According to r²SCAN+D3(BJ), MoW3S12 (space group P4) has a harmonic average of the effective mass of holes over crystal directions of 1.634 m_0.
According to PBEsol, the (010) facet of tantalum pentoxide (space group #65) (film 13.0 angstroms in thickness) has a mean nearest-neighbor separation of 1.929 Å, a film thickness t from the outermost nuclear positions of 11.02 Å and a shortest interatomic contact of 1.881 Å.